First-principles data

We ran rev-vdW-DF2 on the TS for inward diffusion of B at Al-terminated NiAl(100) (between the most stable absorbed states of B at depths ≤ 2.15 Å and 2.15–4.3 Å, at 1.5 atoms/nm²) (remark: run without spin, though it may be magnetic) and found that its h_B above the clean-surface top atomic plane is -2.98 Å, its shortest B–Ni distance is 1.92 Å, its shortest B–Al distance is 1.98 Å and its partial charge on B from Bader analysis is -1.25 e.